missing oxygen atom near the interface of o-Hf$_{0.5}$Zr$_{0.5}$O$_{2}$(100) on a-Al$_{2}$O$_{3}$, layer: amorphous Al$_{2}$O$_{3}$, distance from interface 2: 0.1 Å, bonded atoms: 2 Al + 1 Hf + 1 Zr / HSE (remark: one site in one model; the glass itself may hold the carrier; this method missed its lab check) / ε(0/-1) − E$_{VBM}$ (orthorhombic Hf$_{0.5}$Zr$_{0.5}$O$_{2}$): 5.00 eV / E$_{C}$ − ε(0/-1) for orthorhombic Hf$_{0.5}$Zr$_{0.5}$O$_{2}$: 0.57 eV / trap energy E$_{T}$ − E$_{V}$ for the 0/-1 transition, with respect to the a-Al$_{2}$O$_{3}$ valence band: 4.52 eV / depth of the (0/-1) defect level below the conduction band edge of amorphous Al$_{2}$O$_{3}$: 0.91 eV